First-principles data

With HSE06, we obtain for a Na-for-Al substitution (Na_{Al}) in 2H-AlN (charge 0, spin 1, about Cs symmetry, nucleus: N with 3 Al at 1.88 to 1.91 Å and 1 Na at 2.21 Å, with the most spin, mean of 2 alike) a smallest-magnitude principal value of the ¹⁴N hyperfine tensor of -7.75 MHz, a ¹⁴N HFC principal value A_ii (second largest in magnitude) of -7.84 MHz, a largest-magnitude principal value of the ¹⁴N hyperfine tensor of 46.0 MHz and a core-polarization correction to the ¹⁴N Fermi-contact hyperfine coupling of -17.8 MHz.